Calculated properties

KMoO<sub>2</sub> (space group R-3m, #166), temperature: 300 by Boltzmann equation in r2SCAN+U (remark: without scattering by spins) → average lattice thermal conductivity at room temperature from the Boltzmann transport equation with r2SCAN+U 11.57 W/m-K, r2SCAN+U phonon thermal conductivity at room temperature in the direction of poorest heat conduction 5.82 W/m-K, lattice thermal conductivity anisotropy κ<sub>max</sub>/κ<sub>min</sub> at room temperature (r2SCAN+U) 2.5
LiRhGeO<sub>4</sub> (space group Imma, #74) by r2SCAN → formation enthalpy -1.68 eV per atom
TiMo<sub>6</sub>S<sub>8</sub> (space group P1, #1) by r2SCAN → calculated electronic band gap 0.40 eV
TlPb<sub>2</sub>LaSnSe<sub>5</sub> (space group R3m, #160), gap: G0W0, wavelength: 365, period: 100, width: 30, height: 150 by Meep, on r2SCAN with the gap of G0W0 from r2SCAN → polarization extinction ratio (PER) of the wire grid at 365 nm 54.4 dB, transmittance of the wire-grid polariser at a wavelength of 365 nm 56 %
titania (space group Fd-3m, #227) by HSE06 with spin-orbit coupling where it matters, over all directions → effective mass of electrons 1.04 m₀ [measured: TiO2 (anatase, I41/amd): electron mass 1 m_e (approximate)]
KVMoO<sub>6</sub> (space group Cc, #9) by DD-r2SCANH with spin-orbit coupling → calculated electronic band gap 3.98 eV
Co<sub>3</sub>TiO<sub>8</sub> (space group P2<sub>1</sub>/c, #14) by r2SCANh → average volume per atom 8.9 Å³ per atom
ScAl<sub>3</sub>O<sub>6</sub> (space group R3, #146), temperature: 300, grain: 20 by r2SCAN → lattice thermal conductivity along the c axis at room temperature (BTE, r2SCAN) 14.84 W/m-K
Zr4Mo (space group P-1) by r2SCAN → bulk modulus K 106 GPa
Ta2O5 (space group Pmmn), temperature: 300 by HSE06 → lattice contribution to the thermal conductivity at room temperature, maximum over all directions (Boltzmann transport, HSE06) 18.73 W/m-K, mean phonon thermal conductivity κ<sub>ph</sub> at room temperature for isotopically pure material (Boltzmann transport, HSE06) 11.74 W/m-K, four-phonon scattering fraction for heat-carrying phonons at room temperature (BTE, HSE06) 9.1 %, phonon MFP at 50% of cumulative κ<sub>L</sub> at room temperature from the HSE06 Boltzmann transport equation 16.7 nm, a-axis lattice thermal conductivity at room temperature (BTE, HSE06) 5.66 W/m-K, b-axis lattice thermal conductivity at room temperature (HSE06, phonon BTE) 10.79 W/m-K [measured: Ta2O5 (phase not stated): thermal conductivity 0.2 W/(m K) (thin film coating, photothermal displacement)]
K<sub>2</sub>ZnSiTe<sub>4</sub> (space group I-42m, #121) by r2SCAN → D<sub>calc</sub> 4.40 g/cm^3, E<sub>hull</sub> (compound itself excluded from the hull) 1 meV per atom, atomisation energy per atom 2.86 eV per atom
Li<sub>2</sub>BaSnS<sub>4</sub> (space group I-42m, #121) by r2SCAN+rVV10 → elastic shear modulus 22 GPa, Young's modulus 56 GPa
NdCoC<sub>2</sub> (space group Amm2, #38) by r2SCAN (remark: 4f moments left out) → net spin moment 0.00 μ_B/atom
LaSmTa2O8 (space group P21) by HSE06 (remark: 4f levels left out) → calculated electronic band gap 5.17 eV
PTO (space group P6<sub>3</sub>mc, #186) by r2SCANh → high-frequency dielectric constant ε<sub>∞</sub> 6.02, frequency of the softest optical mode at the Brillouin-zone center -31 cm⁻¹, highest zone-centre vibrational frequency including the LO shift 836 cm⁻¹ [measured: PbTiO3 (P4mm): electronic permittivity 7 (300 K)]
Ta2Zn3Al14Ge (space group P4/nmm) by r2SCAN → D<sub>calc</sub> 5.32 g/cm^3, E<sub>hull</sub> (compound itself excluded from the hull) 74 meV per atom, atomisation energy per atom 3.80 eV per atom, DOS at E<sub>F</sub> 0.28 per eV per atom